Calculated properties

Q: What does GGA-PBEsol give for tetragonal GaAlZn<sub>2</sub>Y [#129] (1/1 superlattice)?
A: The density of electronic states g(E) within roughly 0.4 eV on either side of the Fermi level is 0.266 states/eV per atom.